Calculated properties

Crystal & System & Theory & Remark & Result \\
\hline
reaction Ru(C2H5)Cp(CO)2* → Ru(CH3CH)Cp(CO)2* + H* on Ru(0001) precovered with 10.1 O per nm² & surface cell area 1.59 nm² & harmonic transition-state theory on optB88-vdW//rev-vdW-DF2 & the same calculation in rev-vdW-DF2 missed its lab check on clean surfaces' barriers; the barrier may be too high, as the path starts above the reactants' lowest state; may be too fast, as any rise to the separated fragments isn't counted & log10 of the forward rate constant in s⁻¹ (200 °C) -0.5; log10 of the forward rate constant in s⁻¹ (300 °C) 1.8; log10 of the forward rate constant in s⁻¹ (400 °C) 3.3; log10 of the reaction probability per collision from the gas (300 °C, if the layer doesn't block it) -8.4 \\
CHCHO* → CCHO* + H* on Mo(321) & - & harmonic transition-state theory on optB88-vdW//rev-vdW-DF2 & the same calculation in rev-vdW-DF2 missed its lab check on barriers & log10 of the forward rate constant in s⁻¹ (200 °C) 9.4; log10 of the forward rate constant in s⁻¹ (300 °C) 10.0; log10 of the forward rate constant in s⁻¹ (400 °C) 10.5; log10 of the backward rate constant in s⁻¹ (300 °C, per site at unit coverages) 3.9 \\